According to MACE-MPA-0 (machine-learned potential), HfSSe [Cm] (remark: doubtful: it includes the strain energy of another functional's geometry) has a formation energy of -1.47 eV/atom.